Computed values

Q: What does PBE give for Ni₃FeMn₂ (space group Pmmm)?
A: The density of states within about 0.2 eV of the Fermi energy is 1.195 states/eV per atom, the spin polarisation in the vicinity of the Fermi level is 37.75 % and the maximum spin magnetic moment on a single atom is 2.357 μB.

Q: What does revPBE give for CrMnBa₂O₆ (space group P4/mmm)?
A: The density of states within about 0.2 eV of the Fermi energy is 0.452 states/eV per atom, the spin polarisation in the vicinity of the Fermi level is 99.94 % and the maximum spin magnetic moment on a single atom is 2.972 μB.

Q: What does LDA give for AgCoGe₂ (space group Pmn2₁)?
A: The density of states within about 0.2 eV of the Fermi energy is 0.399 states/eV per atom.

Task: estimate the AM05 result for Ti₂WHfSi₄ (space group Pm).
Answer: density of states within about 0.2 eV of the Fermi energy 0.564 states/eV per atom

Q: What does rSCAN give for In₂WB₂ (space group Imm2)?
A: The density of states within about 0.2 eV of the Fermi energy is 0.310 states/eV per atom.

Q: What does PBEsol give for alpha-ZrSi (space group Pnma) (-3% biaxial strain in the (001) plane)?
A: The density of states within about 0.2 eV of the Fermi energy is 0.289 states/eV per atom, the strain energy is 34.33 meV/atom and the mean biaxial stress (tension positive) is -11.19 GPa.

Task: estimate the RPBE result for ordered W₀.₇₅Mo₀.₂₅C (space group Amm2) (+2.25% uniaxial strain along [100]).
Answer: density of states within about 0.2 eV of the Fermi energy 0.174 states/eV per atom, strain energy 9.247 meV/atom and axial stress under uniaxial loading (tensile positive) 12.33 GPa

Q: What does r²SCAN give for Mo₇Ta (space group C2/m) (at 8 GPa)?
A: The density of states within about 0.2 eV of the Fermi energy is 0.502 states/eV per atom.

As measured, Pt (Fm-3m) has a shear modulus of 61 GPa (polycrystal, 291 K, pure, cast), a Young's modulus of 167 GPa (polycrystal, drawn), a C11 of 346.7 GPa (fcc, 298 K) and a C12 of 251 GPa (fcc).
Q: What does AM05 give for fcc Pt?
A: The density of states within about 0.2 eV of the Fermi energy is 1.775 states/eV per atom, the average Fermi velocity is 4.388 10⁵ m/s, the G_VRH is 68.66 GPa, the Young's modulus (Voigt–Reuss–Hill average) is 191.1 GPa, the C11 is 363.9 GPa and the C12 is 258.7 GPa.

In the lab, Fe0.5Ni0.5 (alloy, Fm-3m) shows an ordered moment of 2.54 μB (single crystal, for Fe, 300 K, disordered, neutron scattering).
Task: estimate the AM05 result for FeNi (space group Pm-3m).
Answer: density of states within about 0.2 eV of the Fermi energy 1.668 states/eV per atom, average Fermi velocity 2.303 10⁵ m/s, spin polarisation in the vicinity of the Fermi level -81.96 % and maximum spin magnetic moment on a single atom 2.747 μB

Task: estimate the r2SCAN+rVV10 result for ordered Zr₀.₅Ti₀.₅Si (space group Pmmm) (at 4 GPa).
Answer: density of states within about 0.2 eV of the Fermi energy 0.442 states/eV per atom and average Fermi velocity 5.360 10⁵ m/s

Q: What does revPBE give for GaV₃Ta₃Ge (space group R3) (+1.5% biaxial strain in the (10-10) plane)?
A: The density of states within about 0.2 eV of the Fermi energy is 1.448 states/eV per atom.

Task: estimate the r²SCAN result for TiSi (space group Cmmm) (+4.5% biaxial strain in the (010) plane, other dimensions held).
Answer: density of states within about 0.2 eV of the Fermi energy 0.523 states/eV per atom

Task: estimate the PBE result for Hf2Zr2CN2 (space group R3m) (+1.5% biaxial strain in the (0001) plane).
Answer: density of states within about 0.2 eV of the Fermi energy 0.438 states/eV per atom, strain energy 7.757 meV/atom and mean biaxial stress (tension positive) 5.847 GPa

Q: What does LDA give for α-NiS (space group P63/mmc)?
A: The density of states within about 0.2 eV of the Fermi energy is 0.598 states/eV per atom and the average Fermi velocity is 3.680 10⁵ m/s.

Task: estimate the r²SCAN result for Ti₃O₄Te₂ (space group P3̄m1).
Answer: density of states within about 0.2 eV of the Fermi energy 0.517 states/eV per atom

Q: What does PBEsol give for SnGeSi (space group C2/m) (+1% biaxial strain in the (001) plane, other dimensions held)?
A: The density of states within about 0.2 eV of the Fermi energy is 0.084 states/eV per atom, the strain energy is 2.061 meV/atom and the mean biaxial stress (tension positive) is 1.420 GPa.

Task: estimate the rVV10 result for HgCu₂SiO₄ (space group P3̄m1).
Answer: density of states within about 0.2 eV of the Fermi energy 0.419 states/eV per atom, spin polarisation in the vicinity of the Fermi level -36.20 % and maximum spin magnetic moment on a single atom 0.143 μB

Task: estimate the rev-vdW-DF2 result for TiSiC₂ (space group Pmm2).
Answer: density of states within about 0.2 eV of the Fermi energy 0.398 states/eV per atom and average Fermi velocity 4.678 10⁵ m/s

Experiment gives GaFe3 (Fm-3m) an ordered moment of 1.5 μB (for Fe, 298 K, site A).
Q: What does WC give for L12 GaFe₃?
A: The density of states within about 0.2 eV of the Fermi energy is 0.438 states/eV per atom, the spin polarisation in the vicinity of the Fermi level is -36.91 % and the maximum spin magnetic moment on a single atom is 2.396 μB.

Q: What does LAK give for VAlSe3 (space group R32)?
A: The density of states within about 0.2 eV of the Fermi energy is 0.306 states/eV per atom, the spin polarisation in the vicinity of the Fermi level is 98.40 % and the maximum spin magnetic moment on a single atom is 1.970 μB.

Task: estimate the PBEsol result for ordered Ta₀.₅Nb₀.₅C (space group P4/mmm).
Answer: density of states within about 0.2 eV of the Fermi energy 0.330 states/eV per atom, average Fermi velocity 8.756 10⁵ m/s, G_VRH 226.6 GPa, Young's modulus (Voigt–Reuss–Hill average) 554.3 GPa, C11 623.1 GPa and C12 243.3 GPa

Q: What does WC give for CuNiIr (space group Fmm2)?
A: The density of states within about 0.2 eV of the Fermi energy is 1.329 states/eV per atom, the average Fermi velocity is 2.759 10⁵ m/s, the spin polarisation in the vicinity of the Fermi level is -21.75 % and the maximum spin magnetic moment on a single atom is 0.520 μB.

Task: estimate the PBEsol result for In₂Ga₂Sr (space group Imm2) (-1.6% biaxial strain in the (010) plane).
Answer: density of states within about 0.2 eV of the Fermi energy 0.317 states/eV per atom